r2SCAN predicts that tetragonal NaHoTiO4 (space group P-421m) has a formation energy of -3.29 eV per atom.
r²SCAN+rVV10 gives orthorhombic CsPdTlSb2 (space group Cmcm) a net magnetization of 0.00 μB/atom.
r²SCAN+D4 gives tetragonal AgHg2AlSe4 (space group I-42m) a formation energy of -0.48 eV per atom.
r2SCAN gives hexagonal LaPtSi (space group P-6m2) a formation energy of -1.22 eV per atom.
a constant relaxation time in r²SCAN with spin-orbit coupling gives rhombohedral Y2GeI2 (space group R-3m) (temperature: 600) a Seebeck coefficient S at 600 K and zero doping of -191 uV/K.
r²SCAN with spin-orbit coupling predicts that orthorhombic HgInTe2Br (space group Pmn21) has a Rashba coupling strength α_R at the bottom of the conduction band in r2SCAN of 0.83 eV Å, a uniaxial spin fraction at the CB edge (r2SCAN) of 85 %, an overall proportion of CBM spin polarization along one axis from r2SCAN of 85 % and a valley splitting at the valence band maximum (r2SCAN) of 0.000 meV.
r2SCAN predicts that CaZn4O5 (space group I-4) has a formation energy of -1.90 eV per atom.
r2SCAN gives tetragonal Na2MgP (space group P4/nmm) a mean atomic volume of 25.2 A^3/atom.
a sum over the Fermi surface (r²SCAN on LDA's structure, without spin-orbit coupling) gives rhombohedral Sc6Nb2C5 (space group R-3m) a product of bulk resistivity and mean free path along the least favourable axis of 377.4 10⁻¹⁶ Ω m² and a spin polarization P of the electric current (P < 0 for minority spin) of 0.0 %.
r2SCAN predicts that tetragonal CaPb3Cl4F4 (space group P4mm) has a net magnetization of 0.00 μB/atom.
r2SCAN gives cubic OsBe4Si (space group F-43m) a calculated electronic band gap of 0.00 eV.
r²SCAN+rVV10 predicts that Li3YBi2 (space group Pmn21) has a net magnetization of 0.00 μB/atom.